Calculated properties

α-cristobalite SiO<sub>2</sub>(101) slab with a surface concentration of 4.9 F atoms per nm², ligand transfer F* + Hacac → acac* + HF, which hands acac to a top Si atom (originally bonded to 3 O and 1 F), 1.63 nm² slab cell by transition-state theory on r²SCAN+rVV10 (remark: this method missed its lab check on barriers; the products lie above the transition state) -> log10(rate/s⁻¹) per free site, from the gas at 1 Torr and 150 °C -8.5, log10(rate/s⁻¹) per free site, from the gas at 1 Torr and 250 °C -7.0, log10(rate/s⁻¹) per free site, from the gas at 1 Torr and 350 °C -5.9, common logarithm of the elementary-step rate constant in s⁻¹ at 150 °C, referenced to the adsorbed state -2.1, common logarithm of the elementary-step rate constant in s⁻¹ at 250 °C, referenced to the adsorbed state 0.5, common logarithm of the elementary-step rate constant in s⁻¹ at 350 °C, referenced to the adsorbed state 2.3
the reaction Rh(CH2CHCH2)(CO)2(g) → Rh(s) + 1/2 CH3CHCH2(g) + 1/2 CH2CCH2(g) + 2 CO(g) by rev-vdW-DF2 (remark: this method missed its lab check, putting depositions too far uphill) -> reaction energy from total electronic energies 1.60 eV, Gibbs reaction energy at 200 °C, all gases at 1 bar each 0.11 eV, Gibbs reaction energy at 300 °C, all gases at 1 bar each -0.17 eV, Gibbs reaction energy at 400 °C, all gases at 1 bar each -0.45 eV
Ag at the Σ3 (111)[1-10] symmetric tilt grain boundary in bcc Mo, substituting for Mo 2.9 Å from the boundary plane, one solute atom per 0.69 nm² by r2SCAN (remark: this method missed its lab check) -> impurity segregation energy with respect to the substitutional position in bulk Mo (negative = attractive) -0.13 eV
YPd3S4 (Pm-3n), r2SCAN structure by PBEsol -> ρ₀λ figure of merit in the constant-mean-free-path approximation 25.9 ×10⁻¹⁶ Ω m²